Calculated properties

Within HSE12s, a 2D sheet of CaTlSCl (two layers, parallel, Tl over Cl) (remark: doubtful) is found to have a VBM depth below vacuum of 7.63 eV. A 2D sheet of Ca₂In₂S₅ (two layers, parallel, S over S) was studied in HSE06+D3, where its VBM depth below vacuum equals 6.25 eV. A 2D sheet of ordered Ga₀.₅Al₀.₅Se₀.₅S₀.₅ (two layers, parallel, Se over Se) was studied in PBEsol+D3(BJ) (remark: doubtful), where its VBM depth below vacuum equals 5.03 eV. Within HISS, a sheet of SnHgSe2 (remark: doubtful) is found to have a VBM depth below vacuum of 5.28 eV. A 2D sheet of Sc₂Se₃ (two layers, turned 180°, Se over a deeper Se) was studied in WC, where its VBM depth below vacuum equals 6.29 eV. Within r2SCAN meta-GGA, a 2D sheet of ordered GaTe₀.₅Se₀.₅ (two layers, parallel, Se over a hollow) (remark: doubtful) is found to have a VBM depth below vacuum of 5.02 eV. A 2D sheet of NiO₂ (two layers, turned 180°, O over Ni) was studied in HSE06+D3, where its VBM depth below vacuum equals 9.69 eV. Within HSE06+D3, a 2D sheet of NbS₂H (two layers, turned 180°, S over S) is found to have a VBM depth below vacuum of 6.95 eV. Within DFT (PBEsol), a 2D sheet of PbAt₂ is found to have a VBM depth below vacuum of 5.88 eV. A 2D sheet of ordered InSe₀.₅S₀.₅ (two layers, turned 180°, S over Se) was studied in r2SCAN+rVV10 (remark: doubtful), where its VBM depth below vacuum equals 6.05 eV. Within rev-vdW-DF2, a 2D sheet of ordered AgBr₀.₅I₀.₅ (two layers, turned 180°, I over Br) (remark: doubtful) is found to have a VBM depth below vacuum of 6.22 eV. Within rev-vdW-DF2, a sheet of Po3Bi2 (two layers, parallel, Po over Po) is found to have a VBM depth below vacuum of 4.83 eV. Within HSE03, a 2D sheet of Sb₂SSe₂ (two layers, turned 180°, Se over S) is found to have a VBM depth below vacuum of 5.47 eV. Within DFT (PBEsol), a 2D sheet of Sb₂S₂Te (two layers, turned 180°, S over S) is found to have a VBM depth below vacuum of 5.67 eV. A sheet of GaTeSiAs was studied in rev-vdW-DF2 (remark: doubtful), where its VBM depth below vacuum equals 5.49 eV. A sheet of SrH2S2 (two layers, turned 180°, H over S) was studied in PBEsol+D3(BJ), where its VBM depth below vacuum equals 5.21 eV.